Crystal & Symmetry & Case & Functional & Remark & Result \\
\hline
α-Mg & - & at 0.5 GPa & DFT (PBE) & doubtful & average electron speed at the Fermi level 9.221 10⁵ m/s \\
Ag2CuSn & P3m1 & - & WC & - & average electron speed at the Fermi level 9.663 10⁵ m/s \\
YCl & R-3m & - & r2SCAN+rVV10 & - & average electron speed at the Fermi level 0.973 10⁵ m/s \\
Pt2CuIn & P4/mmm & +2% uniaxial strain along [100], other dimensions held & PW91 & doubtful & average electron speed at the Fermi level 5.601 10⁵ m/s \\
B2 BePd & - & - & DFT (PBE) & doubtful & average electron speed at the Fermi level 5.549 10⁵ m/s \\
MgGePBi & R3m & on the lattice of MgGePSb & DFT (PBE) & doubtful & average electron speed at the Fermi level 3.602 10⁵ m/s \\
ZrN & P63/mmc & -1.6% biaxial strain in the (0001) plane & WC & doubtful & average electron speed at the Fermi level 4.860 10⁵ m/s \\
PtNiGeSi & P4mm & - & PW91 & - & average electron speed at the Fermi level 6.420 10⁵ m/s \\
rock-salt CuI & - & - & PBE+D3(BJ) & - & average electron speed at the Fermi level 3.918 10⁵ m/s; energy difference ΔE with respect to the wurtzite phase 144.9 meV/atom \\
L12 PdCu3 & Pm-3m & on the lattice of AuCu3 & DFT (PBE) & doubtful & average electron speed at the Fermi level 6.234 10⁵ m/s \\
α-Co & P63/mmc & - & WC & doubtful & average electron speed at the Fermi level 3.468 10⁵ m/s \\
Ni2NF & P-4m2 & - & DFT (PBE) & - & average electron speed at the Fermi level 1.678 10⁵ m/s \\